Simulation summary

rearranged form of amorphous SiO2 with F, after adsorbing 0.7 HF per nm², removal of one surface atom as SiF4(g), 1.45 nm² cell; RPBE//r2SCAN+rVV10 (remark: not checked against measurements; a rebuilt layer, which a real surface needn't reach; an upper bound; one patch of a glass that a learned potential made); lowest-energy removal cost among the sites examined, any ligands taken off the surface 5.38 eV